{"compound": "Ti solute at the Σ5(001) twist GB in bcc Mo", "system": "1.01 solute atoms per nm²", "method": "DFT (PBEsol)", "remark": "the same calculation in r2SCAN missed its lab check; the solute's site lies off the boundary plane", "segregation energy at the most stable site, relative to the most stable site in bulk Mo (negative = bound) [eV]": 0.18}